First-principles data

copper dialuminide (I4/mcm), random distribution of Ag on the Al sublattice, 2.9 per 100 lattice sites, or 4% of the Al sites by r2SCAN on PBEsol geometries → rough proportion of the projected density of states (PDOS) at the Fermi energy due to copper 53 %, rough proportion of the projected density of states (PDOS) at the Fermi energy due to aluminum 43 %, rough proportion of the projected density of states (PDOS) at the Fermi energy due to silver 5 %
Al (Fm-3m), randomly placed Ag atoms on Al sites, 12.0 per 100 lattice sites by r2SCAN on PBEsol geometries → rough proportion of the projected density of states (PDOS) at the Fermi energy due to aluminum 73 %, rough proportion of the projected density of states (PDOS) at the Fermi energy due to silver 27 %
tantalum metal (Im-3m), random distribution of Nb on the Ta sublattice, 25.0 per 100 lattice sites by r2SCAN on PBEsol geometries → rough proportion of the projected density of states (PDOS) at the Fermi energy due to tantalum 77 %, rough proportion of the projected density of states (PDOS) at the Fermi energy due to niobium 23 %
WC (P-6m2), randomly placed Mo atoms on W sites, 2.9 per 100 lattice sites, or 6% of the W sites by r2SCAN on PBEsol geometries → rough proportion of the projected density of states (PDOS) at the Fermi energy due to tungsten 82 %, rough proportion of the projected density of states (PDOS) at the Fermi energy due to carbon 13 %, rough proportion of the projected density of states (PDOS) at the Fermi energy due to molybdenum 6 %